Simulation summary

r²SCAN with HSE06 band edges run on Zr2CaTeO8 in Cmmm, Li_Ca finished: N_unpaired (q = +1) = 0.00, N_unpaired (q = 0) = 1, N_unpaired (q = -1) = 0.00
r²SCAN+rVV10 with HSE06 band edges run on ordered In0.875Ga0.125P in F-43m, Mn_Ga finished: N_unpaired (q = 0) = 4, N_unpaired (q = -1) = 5
r²SCAN with HSE06 band edges run on IrRhHf2As2 in Pm, V_Hf, at (0, 0, 0), Wyckoff 1a finished: N_unpaired (q = +1) = 1
r²SCAN+rVV10 with HSE06 band edges run on CuSrSb in P6_3/mmc, O_Sb finished: N_unpaired (q = 0) = 1, N_unpaired (q = -1) = 0.00
r²SCAN with HSE06 band edges run on SnTa2O6 in C2/c, Ti on Ta's site (remark: further charges may be stable) finished: N_unpaired (q = -1) = 0.00, N_unpaired (q = -2) = 1
r²SCAN with HSE06 band edges run on zinc carbodiimide (ZnCN2) in I-42d, Al_Zn (remark: further charges may be stable) finished: N_unpaired (q = +1) = 0.00, N_unpaired (q = 0) = 1, N_unpaired (q = -1) = 0.00, N_unpaired (q = -3) = 0.00
r²SCAN with HSE06 band edges run on γ-calcium orthosilicate in Pnma, V_Ca, at (0, 0, 0), Wyckoff 4a (remark: further charges may be stable) finished: N_unpaired (q = 0) = 2, N_unpaired (q = -1) = 1, N_unpaired (q = -2) = 0.00
r²SCAN with HSE06 band edges run on BaSbO2Cl in Cmcm, S_Cl finished: N_unpaired (q = +1) = 0.00, N_unpaired (q = 0) = 1, N_unpaired (q = -1) = 0.00
r²SCAN with HSE06 band edges run on CdZnGe2P4 in I-4, Sb on Ge's site, site 2d at 0 0.5 0.75 finished: N_unpaired (q = +1) = 0.00, N_unpaired (q = 0) = 1, N_unpaired (q = -1) = 0.00
r²SCAN with HSE06 band edges run on α-magnesium pyrovanadate, Li_Mg, Wyckoff position 4e at (0.31, 0.11, 0.18) finished: N_unpaired (q = +1) = 0.00, N_unpaired (q = 0) = 1, N_unpaired (q = -1) = 0.00
r²SCAN+rVV10 with HSE06 band edges run on Bi6WO12 in R-3, interstitial O finished: N_unpaired (q = +2) = 0.00, N_unpaired (q = 0) = 0.00, N_unpaired (q = -1) = 1, N_unpaired (q = -2) = 0.00
r²SCAN with HSE06 band edges run on double perovskite PtZnLa2O6, V_O, Wyckoff position 4e at (0.35, 0.21, 0.05) (remark: further charges may be stable) finished: N_unpaired (q = +2) = 0.00, N_unpaired (q = +1) = 1, N_unpaired (q = 0) = 0.00
r²SCAN+rVV10 with HSE06 band edges run on Ba2AsSe3Br in Pnma, Br_Se, on the 8d position, fractional coordinates 0.21, 0.0, 0.42 finished: N_unpaired (q = +1) = 0.00, N_unpaired (q = 0) = 1, N_unpaired (q = -1) = 0.00
r²SCAN with HSE06 band edges run on ordered ZnTe0.5S0.5 in Cm, V_Zn, at (0.23, 0, 0.75), Wyckoff 2a finished: N_unpaired (q = -1) = 1, N_unpaired (q = -2) = 0.00
r²SCAN with HSE06 band edges run on AgLaOTe in P4/nmm, F_Te (remark: further charges may be stable) finished: N_unpaired (q = +1) = 0.00, N_unpaired (q = 0) = 1, N_unpaired (q = -1) = 0.00, N_unpaired (q = -3) = 0.00
r²SCAN with HSE06 band edges run on titanite-type TaAlCaO5, W_Ta (remark: further charges may be stable) finished: N_unpaired (q = +1) = 0.00, N_unpaired (q = 0) = 1, N_unpaired (q = -1) = 2, N_unpaired (q = -2) = 3
r²SCAN with HSE06 band edges run on ordered Sc0.125Ga0.875N in Cm, V_Sc finished: N_unpaired (q = +3) = 0.00, N_unpaired (q = +1) = 0.00, N_unpaired (q = 0) = 3, N_unpaired (q = -1) = 2, N_unpaired (q = -2) = 1, N_unpaired (q = -3) = 0.00
r²SCAN with HSE06 band edges run on wurtzite AlN in P63mc, Pt on Al's site finished: N_unpaired (q = -3) = 0.00
r²SCAN with HSE06 band edges run on spinel Sc2ZnO4, Mg_Sc (remark: further charges may be stable) finished: N_unpaired (q = 0) = 1, N_unpaired (q = -1) = 0.00
r²SCAN with HSE06 band edges run on FeSbS in P21/c, Cl on S's site finished: N_unpaired (q = +1) = 0.00, N_unpaired (q = 0) = 1, N_unpaired (q = -1) = 0.00
r²SCAN+rVV10 with HSE06 band edges run on Mg2SrAs2 in P-3m1, O_As finished: N_unpaired (q = +1) = 0.00, N_unpaired (q = 0) = 1
r²SCAN with HSE06 band edges run on spodumene (AlLiSi2O6), Al_Li finished: N_unpaired (q = +2) = 0.00, N_unpaired (q = +1) = 1, N_unpaired (q = 0) = 0.00, N_unpaired (q = -2) = 0.00, N_unpaired (q = -4) = 0.00
r²SCAN with HSE06 band edges run on silver(I) permanganate (AgMnO4) in P2_1/c, O_i finished: N_unpaired (q = +1) = 1, N_unpaired (q = 0) = 0.00, N_unpaired (q = -1) = 1
r²SCAN+rVV10 with HSE06 band edges run on ordered Mg0.5Cd0.5Te in Pmc2_1, V_Mg (remark: further charges may be stable) finished: N_unpaired (q = +2) = 0.00, N_unpaired (q = 0) = 0.00, N_unpaired (q = -1) = 1, N_unpaired (q = -2) = 0.00